Computed values

According to r²SCAN, CaPdAs (space group Amm2) has a unit cell dimension b of 4.238 Å, a cell parameter along the c axis of 7.346 Å, a ρ_calc of 5.736 g/cm^3, an average distance from each atom to its closest neighbor of 2.697 Å and an average distance between As and its 3 nearest neighbours of 2.448 Å.